Simulation summary

tetragonal La2Ir4Ga3Al (P-4m2, No. 115) was studied in r²SCAN, where its permittivity at 633 nm (ε1) equals 2.7 and its permittivity at 633 nm (ε2) equals 24.
orthorhombic Y3Pt4Sn4 (Immm, No. 71) was studied in r²SCAN, where its permittivity at 633 nm (ε1) equals 2.2 and its permittivity at 633 nm (ε2) equals 14.